vanadium nitride (V2N) [P-31m], one O atom captured by the V monovacancy, O with 5 V and 2 N neighbors, including V vacancy formation, chemical potentials from gaseous O2 for O and the pure element for V
functional: DFT-r2SCAN
remark: not checked against measurements
solution energy (without zero-point energy): -0.71 eV
solution energy (with zero-point energy): -0.67 eV

the reaction [CH3][N]1[SiH]2[N]([CH3])[C]12[CH3]* → cyclo[C(CH3)(NCH3)N(CH3)SiH]* on Ni/Si-terminated NiSi(010) (axes b < a < c)
functional: RPBE//rev-vdW-DF2
remark: a pose with a barely broken bond is lower; it probably has a faster way to split; further bonds break past the saddle; the top lies below the separated reactants or products
activation barrier from the adsorbed reactant: 0.34 eV

amorphous In2O3, interstitial H (charge +1)
functional: DFT-r2SCAN
remark: not checked against measurements; a learned potential made the glass; with the core hole its sign may differ; some sites aren't minima in HSE06; some sites include a lasting rearrangement of the glass
scatter (1σ) of the initial-state O 1s binding-energy shift (among 29 sites, each averaged over the O other than a hydroxyl's within 4 Å of the defect, relative to the same atoms without it): 0.06 eV

reaction (CH3)2NNH2* → N(CH3)2* + NH2* on Mo(110) precovered with 4.5 N(CH3)2 per nm², 1.12 nm² surface supercell
functional: harmonic transition-state theory on optB88-vdW//rev-vdW-DF2
remark: the same calculation in rev-vdW-DF2 missed its lab check on clean surfaces' barriers; the layer rearranges into a higher form than its reference, and a lower one may exist; only an estimate, as no saddle converged; may be too fast, as any rise to the separated fragments isn't counted
log10 of the forward rate constant in s⁻¹ (200 °C): 9.4
log10 of the forward rate constant in s⁻¹ (300 °C): 10.2
log10 of the forward rate constant in s⁻¹ (400 °C): 10.8